Computed values

According to r2SCAN on HSE06 geometries, Sc replacing Si complexed with As replacing Si in 4H-SiC (space group P6₃mc) (4H polytype, charge +1, spin 1/2, on the hexagonal site of Si and the quasi-cubic site of Si, about Cs symmetry, nucleus: Si with 4 C at 1.86 to 1.90 Å, 1.88 Å from the atom with the most spin) (remark: the isotropic part lacks core polarization) has a ²⁹Si a_iso of 25.9 MHz and an anisotropic ²⁹Si hyperfine constant b (A∥ = a + 2b) of 0.41 MHz.